DFT results

We ran SCAN on CoCu₂Ni (space group P4mm) and found that its total magnetic moment per atom is 0.61 μB/atom.
When calcium magnesium silicide (space group Pnma) is calculated with PET-OMat-S+D3(BJ) (machine-learned potential), the formation energy per atom is -0.48 eV atom⁻¹.
We ran DFT-PBEsol on Au₃Li (space group P6₃/mmc) and found that its formation energy per atom is -0.35 eV atom⁻¹.
When an atomically thin sheet of GaInTe₂ (bilayer, one layer rotated by 180°, Te directly above Te) is calculated with PBE+D3(BJ), the interlayer binding energy of the bilayer is 0.183 J m⁻².